DFT results

1. initially bare bixbyite In2O3(111), after replacing 0.6 O per nm² by S, 1.78 nm² cell: r2SCAN+rVV10 vacuum-level shift ΔE_vac from the unmodified surface, with the slab-interior potential as reference 0.15 eV
2. gas-phase reaction S(NEtMe)2 → SH(NEtMe) + MeN=CHMe: transition-state theory on PBE0-D3(BJ) (remark: not checked against measurements) log10 of the high-pressure-limit rate constant in s⁻¹ at 200 °C -27.2, log10 of the high-pressure-limit rate constant in s⁻¹ at 300 °C -20.1, log10 of the high-pressure-limit rate constant in s⁻¹ at 400 °C -15.1
3. C54 TiSi2(001) under a thin melt-quenched Al2O3 layer, layer of 51 atoms per nm², mean of 2 samples, 157 Å² surface cell, with a the shortest axis and c the longest: PBEsol + Boltzmann transport (remark: the same calculation in r2SCAN missed its lab check on pure metals; a learned potential made the layer; the bare face reconstructs in this cell) non-specularity 1 − p of electron scattering (0 if specular) 0.551, direction-averaged (ρ − ρ_bulk)·d per surface of a thick film 9.08 μΩ cm nm, thickness-normalized surface resistivity contribution, Δρ·t per surface, thick film, [100] current direction 9.19 μΩ cm nm, thickness-normalized surface resistivity contribution, Δρ·t per surface, thick film, [010] current direction 8.97 μΩ cm nm
4. Cu_4/Si(100)-(2×1) with each dimer capped by one NH2 and one H, all NH2 groups lying along one side of the row, lowest form found, unreacted with the surface: HSE06+D3(BJ)//r2SCAN+rVV10 (remark: the same calculation in r2SCAN+rVV10 missed its lab check; an atom lies within the surface; rests on an intact structure that is metastable against reacting with the surface) average binding energy per atom of the supported cluster, free-atom reference (positive = bound) 2.44 eV, dissociation energy into adsorbed 2-atom and 2-atom clusters 0.78 eV